Compound, Symmetry, Case, Method, Remark, Result
rutile SnO2, P42/mnm, "interstitial H, charge +1, Cs symmetry, local vibrational mode: the 2nd highest of 3, a bend or wag of H across its bond to O", r2SCAN meta-GGA, -, Δω_harm (H→D at the defect) -319.8 cm⁻¹; harmonic H/D frequency ratio with the defect's H replaced by D 1.376; harmonic wavenumber shift Δν for ¹⁸O-for-¹⁶O substitution at one oxygen atom 0.99 Å from the defect's hydrogen -1.9 cm⁻¹
silicon-rich hydrogenated amorphous silicon nitride (SiN:H) with 13% H (modelled as Si52N56H16), -, "reaction Si-H + HF → Si-F + H2 of one molecule with one Si-H bond, at one 1.47 Å bond picked for a low transition state, with the attacked Si bonded to 1 H and 3 N, and the leaving H to 1 Si, with the molecule beside it, before it reacts", r²SCAN+rVV10, the glass is a bond-switching model, Bader charge on the attacked Si atom 2.99 e; Bader charge on the leaving H atom -0.64 e; Bader charge on the F atom of the molecule -0.81 e; Bader charge on the transferred H atom 0.67 e
dissociative electron capture by GeH2(OH) in the gas phase giving GeH2 + OH⁻, -, -, ωB97M-V//ωB97X-D3(BJ), not checked against measurements, thermodynamic threshold energy at 0 K 1.37 eV
gaseous B(NH2)2⁻, -, "singlet, anion of: diamidoboron", ωB97X-D3(BJ), -, r(B-N) (center to ligand) 1.446 Å; ∠N–B–N 112 °